{"formula": "amorphous Si3N4 with 4.3 NH2 and 4.3 NH per nm²", "case": "tricarbonyl(trimethylenemethane)ruthenium adsorbed on a full inhibitor layer of dichlorodimethylsilane (bound by SiMe2Cl2 + H* → SiC2H6Cl* + HCl; 2.6 per nm²), less one molecule per cell,, 1.16 nm² cell, gas at 10 Pa", "xc": "transition-state theory on rev-vdW-DF2//r²SCAN+rVV10", "remark": "not checked against measurements; one patch of a glass that a learned potential made; the slab has a lower form; with estimated vibrations", "lg θeq for molecular adsorption at 250 °C, with no reactions considered": -9.4}
{"formula": "pristine W(110)", "case": "bis(ethylcyclopentadienyl)ruthenium adsorbed on a full inhibitor layer of pyridine (bound by pyridine → C5H4N* + ½ H2; 4.7 per nm²), 1.48 nm² cell, gas at 10 Pa", "xc": "transition-state theory on optB88-vdW//r²SCAN+rVV10", "remark": "not checked against measurements; with estimated vibrations", "lg θeq for molecular adsorption at 250 °C, with no reactions considered": -6.6}
{"formula": "amorphous SiO2 with a methylated surface, used as a model of SiOCH, having 2.8 Si-CH3 and 1.4 OH per square nanometer", "case": "SiH3(NSi2H6) adsorbed, 1.45 nm² cell, gas at 10 Pa", "xc": "transition-state theory on HSE06-D3(BJ)//r²SCAN+rVV10", "remark": "not checked against measurements; one patch of a glass that a learned potential made; the slab may have a lower form", "lg θeq for molecular adsorption at 250 °C, with no reactions considered": -6.4}
{"formula": "amorphous Al2O3 film surface with an areal OH density of 7.2/nm²", "case": "bis(tert-butylimido)bis(dimethylamido)molybdenum adsorbed on a full inhibitor layer of (dimethylamino)trimethylsilane (bound by SiMe3(NMe2) + H* → SiC3H9* + C2H7N; 2.7 per nm²), less one molecule per cell,, 1.11 nm² cell, gas at 10 Pa", "xc": "transition-state theory on optB88-vdW//r²SCAN+rVV10", "remark": "not checked against measurements; crowded by its periodic images; one patch of a glass that a learned potential made; the slab has a lower form; with estimated vibrations", "lg θeq for molecular adsorption at 250 °C, with no reactions considered": -2.2}
{"formula": "amorphous HfO2 film surface with an areal OH density of 6.7/nm²", "case": "HfCl4 adsorbed on a full inhibitor layer of trimethoxy(phenyl)silane (bound by SiPh(OMe)3 + H* → SiC8H11O2* + CH4O; 2.5 per nm²), less one molecule per cell,, 1.19 nm² cell, gas at 10 Pa", "xc": "transition-state theory on optB88-vdW//r²SCAN+rVV10", "remark": "not checked against measurements; one patch of a glass that a learned potential made; the reference layer relaxed to a lower form; with estimated vibrations", "lg θeq for molecular adsorption at 250 °C, with no reactions considered": 0.0}
{"formula": "pristine Cu(111)", "case": "tricarbonyl(cycloheptatriene)molybdenum adsorbed, 0.88 nm² cell, gas at 10 Pa", "xc": "transition-state theory on r²SCAN+rVV10", "remark": "the adsorbed molecule has a nearly broken bond", "lg θeq for molecular adsorption at 250 °C, with no reactions considered": -0.8}
{"formula": "pristine Mo(110)", "case": "MoO2Cl2 adsorbed on a full inhibitor layer of 3-hexyne (bound by hexyne → C6H9* + ½ H2; 3.3 per nm²), less one molecule per cell,, 1.54 nm² cell, gas at 10 Pa", "xc": "transition-state theory on rev-vdW-DF2//r²SCAN+rVV10", "remark": "not checked against measurements; with estimated vibrations", "lg θeq for molecular adsorption at 400 °C, with no reactions considered": 0.0}
{"formula": "pristine Ru(0001)", "case": "tricarbonyl(trimethylenemethane)ruthenium adsorbed on a full inhibitor layer of C6H6 (bound by C6H6 → C6H6*; 2.5 per nm²), 1.57 nm² cell, gas at 10 Pa", "xc": "transition-state theory on rev-vdW-DF2//r²SCAN+rVV10", "remark": "not checked against measurements; with estimated vibrations", "lg θeq for molecular adsorption at 250 °C, with no reactions considered": -10.3}